{"compound": "Cl substituting for Ni at the (111) twin boundary in MnP-type NiSi", "system": "2.63 solute atoms per nm²", "method": "r2SCAN meta-GGA", "minimum Cl-Si internuclear distance [Å]": 2.31, "minimum Cl-Ni internuclear distance [Å]": 2.32, "net Bader charge of the Cl solute atom [e]": -0.83, "normal expansion relative to the clean grain boundary [Å]": 0.38}